Within PBEsol ΔSCF on r2SCAN+rVV10 geometries, a surface Hf atom (bonded to 5 O, and to O of the adsorbate; 1.8 Å below the adsorbate-free surface's top heavy atom) beside reacted acetylacetone (enol) (split into C5H7O2 (on Hf) and H (on O)) on clean amorphous HfO2 (surface coverage 0.84 nm⁻²) (remark: its lab check passed, but had no case like this; one small patch, and a learned potential made the glass; its calibration, in a metal, may not carry over; other products may be lower; less sure for a transition metal in a compound) is found to have a Hf 4f7/2 BE (vs. E_vac of the adsorbate-free surface, one-point calibration to experiment) of 21.74 eV.

diffusion of the interstitial H along the coincidence interface of Si-terminated CoSi2(111) with N-terminated WC-type TaN(0001) (commensurate 7:12 interface supercell, rotated 10.9°, TaN strained -2.2%/-2.2%) was studied in PBEsol (remark: the same calculation in r2SCAN missed its lab check; an idealized interface; a lower structure may exist; the clean interface may be only metastable), where its [-101] migration barrier equals 1.06 eV, its [1-21] migration barrier equals 1.06 eV, its excess migration barrier over bulk for the easiest direction equals 0.76 eV and its migration barrier in the easiest direction minus the bulk's, plus the segregation energy equals -0.02 eV.

amorphous InGaZnO4 (quenching rate = 270 K/ps) containing one interstitial N2 molecule (for EF at the CB minimum and a reservoir of N2 gas, at the edge of a void where it settles at charge 0 as undissociated N2, one N having zero metal coordination and its partner attached to In at 2.52 Å) was studied in HISS (remark: a learned potential made the glass; not checked against measurements; without dispersion; one site in one model), where its E_f (q = 0) equals 0.99 eV.

F bound to the N vacancy in TiTaN2 [I41/amd, #141] (F adjacent to 3 Ta, 3 Ti, 12 N) was studied in r2SCAN (remark: the real crystal is probably full of vacancies, unlike this ideal one), where its d_min(F-Ta) equals 2.40 Å, its d_min(F-Ti) equals 2.42 Å, its d_min(F-N) equals 2.95 Å and its d(F–V_N) with the vacancy at the nearest ideal N site equals 0.04 Å.

Within r2SCAN on PBEsol geometries, Nb randomly substituted for Sc in Al3Sc [Pm-3m, #221] (defect-to-lattice-site ratio 5.8:100, corresponding to 23% of the scandium positions) is found to have a rough proportion of the projected density of states (PDOS) at the Fermi energy due to scandium of 44 %, a rough proportion of the projected density of states (PDOS) at the Fermi energy due to aluminum of 27 % and a rough proportion of the projected density of states (PDOS) at the Fermi energy due to niobium of 29 %.

A Ta atom (in C8H24N4O3Ta; bonded to 4 N and O, and to O of the surface) of the adsorbed product of the step O-Ta(NMe2)4* + O3 → O-Ta(NMe2)3(NMeCH2-OOOH)* (earlier: Ta(NMe2)5 binds at O-H and loses NMe2 as HNMe2) on hydroxylated α-cristobalite SiO2(101) (single silanols, 4.9 OH/nm²) (surface coverage 0.61 nm⁻²) was studied in r2SCAN ΔSCF on r2SCAN+rVV10 geometries (remark: its lab check passed, but had no case like this; its calibration, in a metal, may not carry over; the product may have lower forms; less sure for a transition metal in a compound), where its Ta 4f7/2 BE (vs. E_vac of the adsorbate-free surface, one-point calibration to experiment) equals 30.61 eV.

Cl diffusion along the coincidence interface of Cu(111) with Si-terminated 3C-SiC(111) (commensurate 13:9 interface supercell, rotated 13.9°, SiC strained -1.4%/-1.4%) was studied in PBEsol (remark: the same calculation in r2SCAN missed its lab check; an idealized interface), where its solute segregation energy from the preferred site in bulk copper (negative for binding) equals -1.34 eV.

Within r2SCAN+rVV10 on rescaled rev-vdW-DF2 geometries, a single titanium atom in place of N in the top plane of the TiN (100) surface (Ti displaced from the lattice site after relaxation) (remark: the same calculation in rev-vdW-DF2 missed its lab check on pure metals; magnetic, but relaxed without spin; metastable, as the impurity lies lower away from the site; reference state: run without spin, though it may be magnetic) is found to have a seg. energy (ref. like site at depth 4.3 Å, negative favors this site) of -4.32 eV.